Simulation summary

crystal  case  theory  remark  result
isolated P⁰–Pt⁰ atom pair  lowest electronic state found, relative to the separate atoms  scalar-relativistic LDA  not checked against measurements; lacks spin-orbit coupling, which matters here  interaction energy (1 Å apart) 120.6 eV; interaction energy (1.1 Å apart) 72.88 eV; interaction energy (1.2 Å apart) 42.79 eV; interaction energy (1.3 Å apart) 23.96 eV; interaction energy (1.4 Å apart) 12.04 eV; interaction energy (1.5 Å apart) 4.496 eV
isolated Zn⁰–Cd⁰ atom pair  lowest electronic state found, relative to the separate atoms  scalar-relativistic LDA  not checked against measurements  interaction energy (2.4 Å apart) 0.109 eV; interaction energy (2.6 Å apart) -0.125 eV; interaction energy (2.8 Å apart) -0.206 eV; interaction energy (3 Å apart) -0.218 eV
an isolated pair of neutral Be and Sr atoms  lowest electronic state found, relative to the separate atoms  scalar-relativistic PBE0  not checked against measurements  interaction energy (0.1 Å apart) 10495.1 eV; interaction energy (0.125 Å apart) 7255.5 eV; interaction energy (0.15 Å apart) 5243.1 eV; interaction energy (0.2 Å apart) 3027.5 eV; interaction energy (0.25 Å apart) 1946.8 eV; interaction energy (0.3 Å apart) 1347.3 eV
an isolated pair of neutral Al and Pt atoms  lowest electronic state found, relative to the separate atoms  scalar-relativistic PBE0  not checked against measurements; lacks spin-orbit coupling, which matters here  interaction energy (0.9 Å apart) 184.1 eV; interaction energy (1 Å apart) 116.3 eV; interaction energy (1.1 Å apart) 72.12 eV; interaction energy (1.2 Å apart) 44.36 eV; interaction energy (1.3 Å apart) 26.72 eV; interaction energy (1.4 Å apart) 15.36 eV